First-principles data

At the LAK on r2SCAN geometries level, an O atom (bonded to 3 In; 1.83 Å from the defect) at interstitial H (charge -1; as a hydroxyl; nearest metals Ga at 2.5 Å, In at 2.7 Å, In at 2.9 Å, In at 2.9 Å and Zn at 3.0 Å) in amorphous form of InGaZnO4 (remark: such values missed their lab check; a learned potential made the glass; it may ionize in a larger cell; metals trap two of the electrons, and in HSE06 such forms are almost never as stable as charge +1; includes a lasting rearrangement of the glass) shows a ¹⁷O quadrupole coupling constant (C_Q) of 3.44 MHz.